When Si–Si bond oxidation in SiH2(OH)-SiH3 (Si cluster model) by aqueous ClO⁻ (one-step oxidation, [etchant] = 1 M, 3 extra explicit H2O) is calculated with PBE0-D3(BJ)/SMD//B3LYP-D4 (remark: this method missed its lab check), the Gibbs energy of the reactant complex relative to the separated reactants (25 °C) is 15.1 kJ/mol, the Gibbs energy of the transition state relative to the separated reactants (2 Si-O bonds form, Si-Si breaks and O-Cl breaks, 25 °C) is 41.3 kJ/mol and the Gibbs energy of the product complex relative to the separated reactants (25 °C) is -473.4 kJ/mol.
We ran ωB97M-V/C-PCM//B3LYP-D4 on solution-phase (water) cleavage of Ge-H in cluster Ge(SiH3)3-H representing SiGe, by H2O aided by NH3 (direct reaction in 1 M etchant without forming an adduct, 3 extra explicit solvent waters) (remark: this method missed its lab check) and found that its Gibbs energy of the reactant complex relative to the separated reactants (25 °C) is 35.2 kJ/mol, its Gibbs energy of the transition state relative to the separated reactants (Ge-O forms, Ge-H breaks and H transfer, 25 °C) is 155.7 kJ/mol and its Gibbs energy of the product complex relative to the separated reactants (25 °C) is 39.3 kJ/mol.
We ran r2SCAN-D4/SMD//B3LYP-D4 on the breaking of the W-O bond in a cluster model of WO3, WO2(OH)-OWO2OH, by HF with H3O⁺ participation in the aqueous phase (reactants plus 3 explicit H2O, preformed etchant complex conc. 1 M, incoming group attaches to the metal first) (remark: this method missed its lab check; includes the metal's uptake of water; the metal may hold too few waters; forms with a further bridge, which can be much lower, were left out) and found that its Gibbs energy of the reactant complex relative to the separated reactants (25 °C) is -23.4 kJ/mol, its Gibbs energy of the first transition state relative to the separated reactants (W-F forms and H transfer, 25 °C) is -6.5 kJ/mol, its Gibbs energy of the intermediate relative to the separated reactants (with the bond whole and a new group other than water on the metal, 25 °C) is -56.0 kJ/mol and its Gibbs energy of the product complex relative to the separated reactants (25 °C) is -33.4 kJ/mol.
We ran r2SCAN-D4/SMD//B3LYP-D4 on Si–O bond cleavage in Si(OH)F2-OSiH3 (a cluster model of SiO2) by F⁻ in aqueous solution (4 additional explicit water molecules, 1 M etchant, associative mechanism) (remark: this method missed its lab check) and found that its Gibbs energy of the reactant complex relative to the separated reactants (25 °C) is 2.1 kJ/mol, its Gibbs energy of the first intermediate relative to the separated reactants (adduct, 25 °C) is -22.6 kJ/mol, its Gibbs energy of the second transition state relative to the separated reactants (Si-O forms, 25 °C) is 6.8 kJ/mol, its Gibbs energy of the second intermediate relative to the separated reactants (adduct, 25 °C) is 5.1 kJ/mol, its Gibbs energy of the third transition state relative to the separated reactants (2 H transfers, 25 °C) is 26.4 kJ/mol and its Gibbs energy of the third intermediate relative to the separated reactants (adduct, 25 °C) is 30.6 kJ/mol.
We ran PBE0-D3(BJ)/SMD//B3LYP-D4 on the aqueous oxidation of the Ge-Ge bond of Ge(OGeH3)(GeH3)2-GeH3 (a cluster model of germanium under its native oxide) by H2O2 (one-step oxidation, [etchant] = 1 M, 3 extra explicit H2O) (remark: this method missed its lab check) and found that its Gibbs energy of the reactant complex relative to the separated reactants (25 °C) is 15.9 kJ/mol, its Gibbs energy of the transition state relative to the separated reactants (2 Ge-O bonds form, Ge-Ge breaks and O-O breaks, 25 °C) is 141.1 kJ/mol and its Gibbs energy of the product complex relative to the separated reactants (25 °C) is -336.1 kJ/mol.
We ran PBE0-D3(BJ)/SMD//B3LYP-D4 on the neutral aqueous hydrolysis of SiH(SiH3)2-H (a molecular model of silicon) at the Si–H bond (associative mechanism, in pure water, 6 extra water molecules treated explicitly) (remark: this method missed its lab check) and found that its Gibbs energy of the reactant complex relative to the separated reactants (25 °C) is 24.1 kJ/mol, its Gibbs energy of the intermediate relative to the separated reactants (adduct, 25 °C) is 95.9 kJ/mol, its Gibbs energy of the second transition state relative to the separated reactants (Si-H breaks and 2 H transfers, 25 °C) is 99.5 kJ/mol and its Gibbs energy of the product complex relative to the separated reactants (25 °C) is -19.1 kJ/mol.
When the aqueous cleavage of the Si-O bond of Si(CH3)3-OSi(OH)3 (a cluster model of a silylated oxide or low-k film) by two HF (microsolvated by 3 additional H2O, c(preassociated etchant) = 1 mol/L, direct path without an adduct) is calculated with r2SCAN-D4/SMD//B3LYP-D4 (remark: this method missed its lab check), the Gibbs energy of the reactant complex relative to the separated reactants (25 °C) is 12.9 kJ/mol.
We ran ωB97M-V/SMD//B3LYP-D4 on water-induced Si–F scission in Si(OH)3-F under aqueous conditions (associative mechanism, in pure water, 6 extra water molecules treated explicitly) (remark: this method missed its lab check) and found that its Gibbs energy of the reactant complex relative to the separated reactants (25 °C) is 4.5 kJ/mol, its Gibbs energy of the first transition state relative to the separated reactants (Si-O forms, 25 °C) is 34.3 kJ/mol, its Gibbs energy of the first intermediate relative to the separated reactants (adduct, 25 °C) is 30.4 kJ/mol, its Gibbs energy of the second intermediate relative to the separated reactants (adduct, 25 °C) is 47.3 kJ/mol, its Gibbs energy of the third transition state relative to the separated reactants (Si-F breaks, 25 °C) is 67.9 kJ/mol and its Gibbs energy of the product complex relative to the separated reactants (25 °C) is 27.0 kJ/mol.
We ran r2SCAN-D4/SMD//B3LYP-D4 on the aqueous cleavage of the Si-O bond of Si(OH)3-OGa(OH)2(H2O) (a cluster model of a silicate of Ga) by HF with H3O⁺ (3 further explicit waters, etchant at 1 mol/L, its parts already together, associative path) (remark: this method missed its lab check; includes the metal's uptake of water; the metal may hold too few waters; forms with a further bridge, which can be much lower, were left out) and found that its Gibbs energy of the reactant complex relative to the separated reactants (25 °C) is -54.1 kJ/mol, its Gibbs energy of the first transition state relative to the separated reactants (Si-F forms, 25 °C) is -8.9 kJ/mol, its Gibbs energy of the first intermediate relative to the separated reactants (adduct, 25 °C) is -20.1 kJ/mol, its Gibbs energy of the second transition state relative to the separated reactants (2 H transfers, 25 °C) is -10.3 kJ/mol, its Gibbs energy of the second intermediate relative to the separated reactants (adduct, 25 °C) is -21.7 kJ/mol and its Gibbs energy of the third transition state relative to the separated reactants (H transfer, 25 °C) is -1.3 kJ/mol.
We ran LC-ωPBE-D3(BJ)/SMD//B3LYP-D4 on the aqueous cleavage of the Si-C bond of Si(OH)-CH2 at a corner of the cage Si4(CH2)6, whose other corners bear H (a cluster model of SiC) by water (3 further explicit waters, in pure water, dissociative path) (remark: this method missed its lab check) and found that its Gibbs energy of the reactant complex relative to the separated reactants (25 °C) is 17.0 kJ/mol, its Gibbs energy of the first transition state relative to the separated reactants (Si-C breaks and 3 H transfers, 25 °C) is 205.9 kJ/mol, its Gibbs energy of the intermediate relative to the separated reactants (with the bond broken and nothing in its place, 25 °C) is 113.8 kJ/mol and its Gibbs energy of the product complex relative to the separated reactants (25 °C) is -49.3 kJ/mol.
When the aqueous cleavage of the Si-Si bond of SiH3-SiH3 (a cluster model of silicon) by OH⁻ (6 further explicit waters, etchant at 1 mol/L, associative path) is calculated with ωB97M-V/C-PCM//B3LYP-D4 (remark: this method missed its lab check), the Gibbs energy of the reactant complex relative to the separated reactants (25 °C) is 34.2 kJ/mol, the Gibbs energy of the first transition state relative to the separated reactants (Si-O forms and H transfer, 25 °C) is 46.8 kJ/mol, the Gibbs energy of the first intermediate relative to the separated reactants (adduct, 25 °C) is 40.3 kJ/mol, the Gibbs energy of the second transition state relative to the separated reactants (Si-Si breaks, 25 °C) is 43.2 kJ/mol, the Gibbs energy of the second intermediate relative to the separated reactants (with the bond broken and a new group on the center, 25 °C) is 24.9 kJ/mol and the Gibbs energy of the third transition state relative to the separated reactants (H transfer, 25 °C) is 26.2 kJ/mol.
We ran LC-ωPBE-D3(BJ)/SMD//B3LYP-D4 on Si-H bond oxidation of SiF3-H by H2O2 together with F⁻ in water (stepwise oxidation mechanism, with 3 additional explicit waters, etchant as a preformed complex at 1 M) (remark: this method missed its lab check) and found that its Gibbs energy of the reactant complex relative to the separated reactants (25 °C) is 21.3 kJ/mol, its Gibbs energy of the first intermediate relative to the separated reactants (adduct, 25 °C) is 3.5 kJ/mol, its Gibbs energy of the second transition state relative to the separated reactants (Si-O forms and H transfer, 25 °C) is 26.1 kJ/mol, its Gibbs energy of the second intermediate relative to the separated reactants (adduct, 25 °C) is 1.4 kJ/mol, its Gibbs energy of the third transition state relative to the separated reactants (Si-O breaks, 25 °C) is 10.7 kJ/mol and its Gibbs energy of the third intermediate relative to the separated reactants (adduct, 25 °C) is -2.9 kJ/mol.
When the reaction of the OH⁻ anion with Ge(SiH3)(OH)2–SiH3 (model compound for SiGe) that cleaves the Ge–Si linkage in water (2 additional explicit water molecules, 1 M etchant, associative mechanism) is calculated with PBE0-D3(BJ)/SMD//B3LYP-D4 (remark: this method missed its lab check), the Gibbs energy of the reactant complex relative to the separated reactants (25 °C) is 2.2 kJ/mol, the Gibbs energy of the first transition state relative to the separated reactants (Ge-O forms and H transfer, 25 °C) is 16.8 kJ/mol, the Gibbs energy of the first intermediate relative to the separated reactants (adduct, 25 °C) is 19.9 kJ/mol, the Gibbs energy of the second transition state relative to the separated reactants (Ge-Si breaks, 25 °C) is 59.7 kJ/mol, the Gibbs energy of the second intermediate relative to the separated reactants (with the bond broken and a new group on the center, 25 °C) is 54.6 kJ/mol and the Gibbs energy of the third transition state relative to the separated reactants (H transfer, 25 °C) is 61.4 kJ/mol.